First-principles data

monoclinic WBa2O3F4 [Cc] | DFT-r2SCAN | bulk modulus B: 65 GPa